Simulation summary

| Crystal | Symmetry | Theory | ΔE_mix vs. P2/c ZnMoO4 and P2/c MgMoO4 [meV/atom] |
|---|---|---|---|
| ordered Mg0.5Zn0.5MoO4 | #3 | DFT (r2SCAN) | -0.466 |